[Pt(C₂O₄)₂]2- in aqueous media, square planar, singlet, ligand bound by 4 carboxyl O; ligand, in any protonation state: oxalate
functional: ωB97M-V/SMD//B3LYP-D4 with no outer waters
E_HOMO: -9.091 eV
orbital energy of the possibly diffuse LUMO: 0.789 eV
implicit solvation energy: -684.3 kJ mol⁻¹
dipole moment relative to the centre of mass: 0.03 D